AlN in the NaCl (B1) structure containing 8.33% ytterbium on the metal sites (stress-free, Al44Yb4N48 SQS supercell, one configuration) was studied in r2SCAN+rVV10, where its effective coordination number of Al equals 5.9, its mean bond length of Al equals 2.038 Å, its effective coordination number of Yb equals 6.0, its mean bond length of Yb equals 2.208 Å, its effective coordination number of N equals 5.8 and its mean bond length of N equals 2.047 Å.
Within r2SCAN+rVV10, h-BN-like AlN with 27.1% Sc substitution on the cation sublattice, layers constrained to be planar (stress-free, Al35Sc13N48 SQS supercell, one configuration) is found to have an effective coordination number of Al of 4.6, a mean bond length of Al of 1.970 Å, an effective coordination number of Sc of 4.9, a mean bond length of Sc of 2.103 Å, an effective coordination number of N of 4.6 and a mean bond length of N of 2.000 Å.
Within r2SCAN+rVV10, wurtzite Al0.75Sc0.25N with Ga on 8.33% of the cation sites ((0001) film at +2% biaxial strain, one quasi-random Al32Sc12Ga4N48 cell) is found to have an effective coordination number of Al of 4.0, a mean bond length of Al of 1.917 Å, an effective coordination number of Ga of 4.0, a mean bond length of Ga of 1.970 Å, an effective coordination number of Sc of 4.0 and a mean bond length of Sc of 2.094 Å.
wz-AlN with a cation-site In concentration of 16.7% ((0001)-oriented film at -1% biaxial strain, single Al40In8N48 special quasirandom structure) was studied in r2SCAN+rVV10, where its effective coordination number of Al equals 4.0, its mean bond length of Al equals 1.890 Å, its effective coordination number of In equals 4.0, its mean bond length of In equals 2.105 Å, its effective coordination number of N equals 3.8 and its mean bond length of N equals 1.908 Å.
layered hexagonal (held flat) AlN with Mg on 16.7% of the cation sites and Ta on 8.33% of the cation sites (clamped to the wurtzite phase's (0001) plane at +1% biaxial strain, one quasi-random Al36Mg8Ta4N48 cell) was studied in r2SCAN+rVV10, where its effective coordination number of Al equals 3.8, its mean bond length of Al equals 1.865 Å, its effective coordination number of Mg equals 4.3, its mean bond length of Mg equals 2.000 Å, its effective coordination number of Ta equals 4.3 and its mean bond length of Ta equals 1.958 Å.
Within r2SCAN+rVV10, monoclinic (P21/c) Hf0.5Zr0.5O2 with Al on 3.12% of the cation sites and Ta on 3.12% of the cation sites (stress-free, one quasi-random Hf15Zr15AlTaO64 cell) is found to have an effective coordination number of Al of 5.6, a mean bond length of Al of 1.966 Å, an effective coordination number of Hf of 6.7, a mean bond length of Hf of 2.127 Å, an effective coordination number of Zr of 6.7 and a mean bond length of Zr of 2.134 Å.
Within r2SCAN+rVV10, wz-Al0.67Sc0.33N with a cation-site Ga concentration of 8.33% ((0001)-oriented film at -3% biaxial strain, single Al28Sc16Ga4N48 special quasirandom structure) is found to have an effective coordination number of Al of 4.0, a mean bond length of Al of 1.886 Å, an effective coordination number of Sc of 4.0, a mean bond length of Sc of 2.050 Å, an effective coordination number of Ga of 4.0 and a mean bond length of Ga of 1.938 Å.
wz-Al0.67Sc0.33N with a cation-site Y concentration of 8.33% ((0001)-oriented film at -2% biaxial strain, single Al28Sc16Y4N48 special quasirandom structure) was studied in r2SCAN+rVV10, where its effective coordination number of Al equals 4.0, its mean bond length of Al equals 1.902 Å, its effective coordination number of Sc equals 4.0, its mean bond length of Sc equals 2.071 Å, its effective coordination number of Y equals 4.0 and its mean bond length of Y equals 2.198 Å.
Within r2SCAN+rVV10, Al–Ge co-doped polar o-phase HfO2 (Pca2_1) with Al on 12.5% and Ge on 6.25% of cation sites, compensated by vacancies on 3.12% of O sites (stress-free, Hf26Al4Ge2O62 SQS supercell, one configuration) (remark: the polar phase is strongly distorted) is found to have an effective coordination number of Al of 5.3, a mean bond length of Al of 1.918 Å, an effective coordination number of Hf of 6.3, a mean bond length of Hf of 2.110 Å, an effective coordination number of Ge of 4.4 and a mean bond length of Ge of 1.816 Å.
Within r2SCAN+rVV10, an anatase TiO2 supercell of 16 formula units with 1 Al and 1 Ta substituting for Ti (zero-stress geometry, most favorable configuration found, SG Pmm2) (remark: not checked against measurements) is found to have an effective coordination number of Al of 6, a largest displacement of Al from its ideal site of 0.01 Å, a mean bond length of Ta of 1.968 Å, a shortest bond of Ta of 1.952 Å, an effective coordination number of Ta of 6 and a largest displacement of Ta from its ideal site of 0.01 Å.
Zn and Ti co-doped wurtzite AlN (16.7% and 16.7% of cation sites, respectively) ((0001)-oriented film at -3% biaxial strain, single Al32Zn8Ti8N48 special quasirandom structure) was studied in r2SCAN+rVV10, where its effective coordination number of Al equals 3.9, its mean bond length of Al equals 1.866 Å, its effective coordination number of Zn equals 3.9, its mean bond length of Zn equals 1.993 Å, its effective coordination number of Ti equals 3.9 and its mean bond length of Ti equals 1.899 Å.
(Al, Ta) co-doped rutile TiO2 with 2 Al and 2 Ta on Ti sites in 8 formula units (lowest arrangement found, stress-free, space group Imma) was studied in r2SCAN+rVV10 (remark: not checked against measurements), where its effective coordination number of Al equals 6, its largest displacement of Al from its ideal site equals 0.00 Å, its mean bond length of Ta equals 1.974 Å, its shortest bond of Ta equals 1.922 Å, its effective coordination number of Ta equals 5.9 and its largest displacement of Ta from its ideal site equals 0.13 Å.